| compound | system | functional | remark | oxygen-17 quadrupolar coupling C_Q [MHz] | electric-field-gradient (EFG) asymmetry η |
|---|---|---|---|---|---|
| InGaZnO4 in the amorphous phase | O atom (bonded to 2 In and 2 Zn; 2.72 Å from the defect) at an O vacancy holding one H (charge +1; as H on metal; the missing O was bonded to 3 In and 1 Zn; nearest metals Zn at 1.9 Å, In at 2.0 Å, In at 2.4 Å, In at 2.4 Å and Ga at 3.5 Å) | r2SCAN meta-GGA | such values missed their lab check; a learned potential made the glass | 2.19 | 0.42 |